Simulation summary

formula  space group  system  functional  remark  result
Ga4B3P7  Cm  neutral P vacancy (site 2 of 7), 42-atom cell  DFT-r2SCAN  -  net spin moment of the cell 1 μB; largest spin moment on one atom 0.247 μB
SrPSe$_{3}$  P2$_{1}$/c, monoclinic  $\mathrm{Bi_{Se}}$ center (site 2 of 3), 1 of 24 replaced  r²SCAN+D3(BJ)-ATM  -  net spin moment of the cell 1 μB; largest spin moment on one atom 0.264 μB
discandium trisulfide (Sc$_{2}$S$_{3}$)  Fddd, orthorhombic  $\mathrm{Ti_{Sc}}$ center (site 1 of 2), 1 of 16 replaced  r²SCAN+rVV10  -  net spin moment of the cell 1 μB; largest spin moment on one atom 0.710 μB
dimagnesium tricarbide (Mg$_{2}$C$_{3}$)  C2/m, monoclinic  $\mathrm{Ag_{Mg}}$ center, 1 of 24 replaced  SCAN+rVV10  -  net spin moment of the cell 1 μB; largest spin moment on one atom 0.106 μB
β-tellurium trioxide  -  Au dopant on a Te site, 25% Au-doped  vdW-DF-cx  -  net spin moment of the cell 1 μB; largest spin moment on one atom 0.109 μB
V$_{2}$Si$_{2}$O$_{7}$  Fd$\bar{3}$m, cubic  $\mathrm{Cl_{O}}$ center (next to 2 Si), 1 of 28 replaced  r²SCAN+D3(BJ)-ATM  -  net spin moment of the cell 17 μB; largest spin moment on one atom 1.825 μB
Na$_{3}$Ag$_{3}$Mn$_{3}$Te$_{5}$S  P31m, trigonal  middle pair  HLE17  not the ground state  net spin moment of the cell 18 μB; largest spin moment on one atom 4.496 μB
NiRhF$_{6}$  R$\bar{3}$, rhombohedral  $\mathrm{Va_{Rh}}$[0] center, cell size N$_{atoms}$ = 32  DFT-r2SCAN  -  net spin moment of the cell 9 μB; largest spin moment on one atom 1.816 μB
Cs$_{3}$H$_{2}$Br  P$\bar{3}$m1, trigonal  $\mathrm{Va_{H}}$[0] center, cell size N$_{atoms}$ = 24  DFT-PBEsol  -  net spin moment of the cell 1.001 μB; largest spin moment on one atom 0.015 μB
lanthanum orthotantalate (LaTaO$_{4}$)  Cmc2$_{1}$, orthorhombic  $\mathrm{Co_{Ta}}$ center, 1 of 4 replaced  r²SCAN+rVV10  -  net spin moment of the cell 2 μB; largest spin moment on one atom 1.350 μB
BaZnCO3F2  P63/m  B substituting for C, 25% B  DFT-r2SCAN  -  net spin moment of the cell 1 μB; largest spin moment on one atom 0.203 μB
Föppl-structure dilithium peroxide  -  $\mathrm{Pb_{Li}}$ center (site 1 of 2), 1 of 36 replaced  OFR2  -  net spin moment of the cell 1 μB; largest spin moment on one atom 0.077 μB
Ba$_{3}$Ti$_{2}$MnO$_{9}$  P$\bar{3}$m1, trigonal  $\mathrm{Va_{O}}$[0] center (next to 2 Ti), cell size N$_{atoms}$ = 45  vdW-DF2  -  net spin moment of the cell 9 μB; largest spin moment on one atom 3.418 μB
CrAl  Pnma, orthorhombic  $\mathrm{Va_{Cr}}$[0] center (next to 10 Al and 4 Cr), cell size N$_{atoms}$ = 32  DFT-PBEsol  doubtful  net spin moment of the cell 2.037 μB; largest spin moment on one atom 1.462 μB
gamma-Ge3N4  Fd-3m  Re substituting for Ge (6-fold site), 1 in 12  DFT-r2SCAN  -  net spin moment of the cell 3 μB
Li$_{2}$NiO$_{3}$  C2/m, monoclinic  $\mathrm{Co_{Ni}}$ center, 1 of 12 replaced  PBEsol+U  -  net spin moment of the cell 3.007 μB; largest spin moment on one atom 2.399 μB